Computed values

linear response in PBEsol run on Mg2PtSi in No. 194 finished: λ_ep = 0.28
linear response in r2SCAN run on LiN in No. 71 finished: λ_ep = 0.29
linear response in PBEsol run on La3Si4 in No. 71 finished: λ_ep = 0.63
linear response in PBEsol run on AgAu5 in No. 123 finished: λ_ep = 0.16
linear response in PBEsol run on RuY in No. 221 finished: λ_ep = 0.27
linear response in PBEsol run on Ba2Bi in No. 139 finished: λ_ep = 0.51
linear response in PBEsol run on rock-salt titanium(III) nitride finished: λ_ep = 0.66
linear response in PBEsol run on AlSiSr in No. 194 finished: λ_ep = 0.60